Computed values

CuPt-ordered InGaSb2 (R3m) by PET-OMAD-S (machine-learned potential) => bulk modulus 44 GPa
tetragonal TeMoO6 (P4/mmm, #123) by PBE (remark: doubtful) => near-Fermi-level density of states (DOS, window half-width ≈ 0.2 eV) 0.113 states/eV per atom